{"formula": "Ge3Br2I4", "sg": "P-3m1", "case": "-2% biaxial strain in the (0001) plane", "xc": "rev-vdW-DF2", "volume [Å³/atom]": 32.9}
{"formula": "Si₈Ta₃Ti", "sg": "C222, no. 21", "case": "-1.2% axial strain in the [010] direction", "xc": "MACE-MPA-0 (machine-learned potential)", "volume [Å³/atom]": 14.3}